DFT results

compound & symmetry & theory & remark & net spin moment [μB/atom] \\
\hline
lanthanum dysprosium oxide & Pnma, #62 & r2SCAN+rVV10 & 4f moments left out & 0.00 \\
Re2VNbBa2O14 & R3, #146 & r2SCAN & - & 0.00 \\
CaBa3H2S3 & P4/mmm, #123 & r2SCAN & - & 0.00 \\
pentasodium aluminate & P21/m, #11 & r2SCAN & - & 0.00 \\
TaTi2CsS6 & P63/mcm, #193 & r2SCAN & - & 0.00 \\
InHfS2 & R3m & r2SCAN & - & 0.00 \\
Ir5Os2W5 & P2/m, #10 & r2SCAN & - & 0.00 \\
Ti4ScN4 & C2/c, #15 & r2SCAN & - & 0.00 \\
Na4Sb2O5 & P-1, #2 & r2SCAN & - & 0.00 \\
Nb2HfCa2RbCsO10 & Pmc21, #26 & r2SCAN & - & 0.00 \\
Pb8Tb18CoI18 & P-3m1 & r2SCAN+rVV10 & 4f moments left out; the magnetic order is undecided & 0.00 \\
Sn2GaCo3Ta3 & Imm2, #44 & r2SCAN & the magnetic order is undecided & 0.00 \\
Mg9Ni6Ga4O21 & P-1 & r2SCAN+U & the magnetic order is undecided & 0.10 \\
CeTe2I2 & C2/m, #12 & r2SCAN+rVV10 & the magnetic order is undecided & 0.00 \\
Sr4PbO5 & I4/m & HSE06 & - & 0.00 \\
Ga2Mg5La10Ge3O29 & P1, #1 & r2SCANh & - & 0.00 \\
Nb3BiLi3Na9O16 & R3m, #160 & r2SCAN & - & 0.00 \\
CsB4O6 & R-3c & r2SCAN & - & 0.00 \\
Fe4GaSb & P-62m & r2SCAN & - & 1.70 \\
Ni23Y6 & Fm-3m, #225 & r2SCAN & - & 0.23 \\
Ga2PbS4 & Fddd, #70 & r2SCAN+rVV10 & - & 0.00 \\
Zn3Li4S5 & P-4m2, #115 & r2SCAN & - & 0.00 \\
Sn2HfMg2Se8 & P21, #4 & r2SCAN+rVV10 & - & 0.00 \\
Hf7RbN8 & P-6m2, #187 & r2SCAN & - & 0.00 \\